XeF2 on W(110) precovered with 0.5 ML O in threefold hollow sites, (2×1) cell, coverage 0.88 per nm², reacted: split into Xe (unbound) and 2 × F (on W), 2 Xe-F bonds opened by r2SCAN+rVV10 -> dispersion component of the adsorption energy from the nonlocal correlation functional -0.36 eV
amorphous HfO2 with no terminating surface groups, reaction Hf(NEtMe)4 → Hf(NEtMe)3* + NEtMe* (Hf(NEtMe)4 = tetrakis(ethylmethylamido)hafnium), supercell area 1.19 nm², p_gas = 10 Pa by transition-state theory on r2SCAN+rVV10 (remark: this method missed its lab check on sticking probabilities; crowded by its periodic images; one patch of a glass that a learned potential made; the adsorbed molecule has a nearly broken bond) -> log10(r_net / s⁻¹) per site at 150 °C, competing reactions neglected 4.1, log10(r_net / s⁻¹) per site at 250 °C, competing reactions neglected 4.1, log10(r_net / s⁻¹) per site at 350 °C, competing reactions neglected 4.0, log10(r_net / s⁻¹) per site at 450 °C, competing reactions neglected 4.0
the Ti adatom on Si-terminated C54 TiSi2(111), top atoms shifted to the lowest form found in the cut's own cell, with a the shortest axis and c the longest by PBEsol + transition-state theory with r2SCAN vibrations (remark: the same calculation in r2SCAN missed its lab check on pure metals' adatoms; a lower path may exist; the path runs obliquely to this direction) -> log₁₀(D⊥ / cm² s⁻¹) of the defect at 300 °C, perpendicular to [-110] -17.5, log10 of the surface diffusion coefficient for mass transport times layer thickness, δD_s in cm³/s, at 100 °C across [-110] for the stoichiometric crystal -45.4, log10 of the surface diffusion coefficient for mass transport times layer thickness, δD_s in cm³/s, at 300 °C across [-110] for the stoichiometric crystal -33.0, log10 of the surface diffusion coefficient for mass transport times layer thickness, δD_s in cm³/s, at 400 °C across [-110] for the stoichiometric crystal -29.6
the reaction H2O* → OH* + H* on Si-terminated Mo3Si(110) by r2SCAN+rVV10//rev-vdW-DF2 (remark: not checked against measurements) -> ΔE_rxn (species adsorbed separately) -0.27 eV
NH2/NH-terminated β-Si3N4(0001) (6.0 NH2 nm⁻², 6.0 NH nm⁻²), gain peak (mostly the twist of NH2 bonded to two Si; the lower in wavenumber of 2 such) in the infrared difference spectrum (after less before, reacting groups only, field normal to the surface, 20 cm-1 line width) of the step N-MoF5* + NH3 → N-MoF4(NH2)* + HF (earlier: MoF6 binds at N-H and loses F as HF; one surface proton had also moved), in-plane cell area of 1.5 nm² by r2SCAN+rVV10 (remark: such values missed their lab check in r2SCAN+rVV10; the product may have lower forms) -> harmonic vibrational wavenumber ν̃ 1086 cm⁻¹
Mo [Im-3m], jump of one solute Ir atom into a neighboring Mo vacancy, 2.73 Å jump with fractional vector 0.5, 0.5, 0.5 by r2SCAN + a wind-force scattering model (remark: this method missed its lab check; its sign is often wrong in transition metals) -> electron-wind coefficient K = Z*_wind ρ for current along the jump (negative for a push along the electron flow) -217 μΩ cm
reaction Al(CH3)* → Al* + CH3* on Al-terminated Al3Ti(110) by RPBE//rev-vdW-DF2 (remark: this method puts whole depositions too far uphill) -> ΔE_rxn (species adsorbed separately) 0.55 eV
a free-standing (100) film of 10 cation layers cut from α-PbO2-type (Pbcn) SnO2, indexed on a 4.7 × 5.7 × 5.2 Å cell, bare by one-shot HSE06 on r2SCAN+rVV10 orbitals and geometries (remark: not checked against measurements; a one-shot gap may be too wide; the k-mesh can miss a band edge) -> electron affinity from the bulk CBM, averaged over both surfaces 6.57 eV